Calculated properties

1. diamond cubic Si in Fd-3m, C on Si's site next to interstitial Cu, net spin 0 μB at charge +1 and 1 μB at charge 0: DFT (r2SCAN) (remark: one charge is never the lowest (negative U); the pair isn't bound at some charges; such values missed their lab check) reorganisation energy λ for q = +1, starting at the q = 0 equilibrium geometry 0.03 eV, dimensionless Huang–Rhys coupling constant S for the defect relaxing in charge state +1 from its charge 0 geometry 0.79, effective phonon frequency ħΩ for charge state +1 in the +1/0 configuration coordinate diagram 34 meV, reorganisation energy λ for q = 0, starting at the q = +1 equilibrium geometry 0.02 eV, dimensionless Huang–Rhys coupling constant S for the defect relaxing in charge state 0 from its charge +1 geometry 0.73, effective phonon frequency ħΩ for charge state 0 in the +1/0 configuration coordinate diagram 31 meV
2. α-quartz SiO2 in P3221, vanadium (V, which isn't a vacancy) on Si's site, net spin 0 μB at charge +1 and 1 μB at charge 0: hybrid DFT (HSE06) (remark: such values missed their lab check) reorganisation energy λ for q = +1, starting at the q = 0 equilibrium geometry 1.22 eV, dimensionless Huang–Rhys coupling constant S for the defect relaxing in charge state +1 from its charge 0 geometry 21, effective phonon frequency ħΩ for charge state +1 in the +1/0 configuration coordinate diagram 48 meV, reorganisation energy λ for q = 0, starting at the q = +1 equilibrium geometry 1.27 eV, dimensionless Huang–Rhys coupling constant S for the defect relaxing in charge state 0 from its charge +1 geometry 22, effective phonon frequency ħΩ for charge state 0 in the +1/0 configuration coordinate diagram 49 meV
3. IGZO in P2/m, N_O, ordered-cation cell, O site, neighbours 2 Ga + 2 Zn, d_avg = 1.99 Å, M = 1 μB (q = +2), M = 2 μB (q = +1), metastable at q = +1: DD-r2SCAN (remark: one charge is never the lowest (negative U); from an extrapolated curve; such values missed their lab check) reorganisation energy λ for q = +1, starting at the q = +2 equilibrium geometry 0.87 eV, dimensionless Huang–Rhys coupling constant S for the defect relaxing in charge state +1 from its charge +2 geometry 33
4. monoclinic hafnia in P21/c, Hg_Hf, total spin moment of 1 μB in the -1 charge state and 0 μB in the -2 charge state: hybrid DFT (HSE06) (remark: such values missed their lab check) reorganisation energy λ for q = -1, starting at the q = -2 equilibrium geometry 0.80 eV, dimensionless Huang–Rhys coupling constant S for the defect relaxing in charge state -1 from its charge -2 geometry 24, effective phonon frequency ħΩ for charge state -1 in the -1/-2 configuration coordinate diagram 25 meV, reorganisation energy λ for q = -2, starting at the q = -1 equilibrium geometry 0.97 eV, dimensionless Huang–Rhys coupling constant S for the defect relaxing in charge state -2 from its charge -1 geometry 31, effective phonon frequency ħΩ for charge state -2 in the -1/-2 configuration coordinate diagram 25 meV
5. beta-silicon nitride, N_Si, total spin moment of 0 μB in the -1 charge state and 1 μB in the -2 charge state: DFT (r2SCAN) (remark: such values missed their lab check) reorganisation energy λ for q = -1, starting at the q = -2 equilibrium geometry 0.96 eV, dimensionless Huang–Rhys coupling constant S for the defect relaxing in charge state -1 from its charge -2 geometry 12, effective phonon frequency ħΩ for charge state -1 in the -1/-2 configuration coordinate diagram 73 meV, reorganisation energy λ for q = -2, starting at the q = -1 equilibrium geometry 0.93 eV, dimensionless Huang–Rhys coupling constant S for the defect relaxing in charge state -2 from its charge -1 geometry 12, effective phonon frequency ħΩ for charge state -2 in the -1/-2 configuration coordinate diagram 70 meV
6. 4H-silicon carbide, Re_Si, hexagonal Si site, spin moment 1 μB in charge state 0 and 0 μB in charge state -1: DFT (r2SCAN) (remark: such values missed their lab check) reorganisation energy λ for q = 0, starting at the q = -1 equilibrium geometry 0.22 eV, dimensionless Huang–Rhys coupling constant S for the defect relaxing in charge state 0 from its charge -1 geometry 4.1, effective phonon frequency ħΩ for charge state 0 in the 0/-1 configuration coordinate diagram 39 meV, reorganisation energy λ for q = -1, starting at the q = 0 equilibrium geometry 0.20 eV, dimensionless Huang–Rhys coupling constant S for the defect relaxing in charge state -1 from its charge 0 geometry 3.8, effective phonon frequency ħΩ for charge state -1 in the 0/-1 configuration coordinate diagram 37 meV
7. α-aluminum oxide in R-3c, Ga_Al, total spin moment of 0 μB in the 0 charge state and 1 μB in the -1 charge state: DD-r2SCAN (remark: one charge is never the lowest (negative U); from an extrapolated curve; such values missed their lab check) reorganisation energy λ for q = -1, starting at the q = 0 equilibrium geometry 2.03 eV, dimensionless Huang–Rhys coupling constant S for the defect relaxing in charge state -1 from its charge 0 geometry 37
8. wurtzite GaN in P63mc, N on Ga's site, net spin 1 μB at charge +3 and 0 μB at charge +2: DFT (r2SCAN) (remark: one charge would lose its carrier to a band; from an extrapolated curve; such values missed their lab check) reorganisation energy λ for q = +3, starting at the q = +2 equilibrium geometry 0.55 eV, dimensionless Huang–Rhys coupling constant S for the defect relaxing in charge state +3 from its charge +2 geometry 14
9. diamond-cubic germanium in Fd-3m, I_Ge: DD-RSH-CAM (remark: an unsure finite-size correction; unreliable, as a larger cell changes the relaxation energy greatly; this method missed its lab check on levels) lattice relaxation energy for hole capture by the 0 charge state 0.03 eV